Calculated properties

Within r2SCAN+rVV10, the reaction O-H* + SiF4 → O-SiF3* + HF (first ligand exchange) on (101) surface of α-cristobalite SiO₂ with 4.9 Q³ silanols per nm² (1.63 nm² cell) is found to have a zero-point correction to the activation barrier (from the adsorbed state) of -0.05 eV, a zero-point correction to the transition-state energy (relative to the separated reactants) of -0.03 eV, a zero-point correction to the adsorption energy before reaction of 0.03 eV and a zero-point correction to the reaction energy (from the separated reactants to the separated products) of -0.08 eV.